Computed values

Sn4CdTe5 (space group I4/mmm) was studied in r²SCAN (remark: without LO-TO splitting), where its top zone-centre optical mode equals 123 cm^-1.
RuGe (space group Pm-3m) was studied in HSE (remark: without LO-TO splitting), where its top zone-centre optical mode equals 165 cm^-1.